Simulation summary

Crystal & Space group & System & Theory & E_surf [J m⁻²] \\
\hline
Ca2YAu3 intermetallic & Cmmm & (010) slab, Ca termination above Au & r²SCAN & 0.71 \\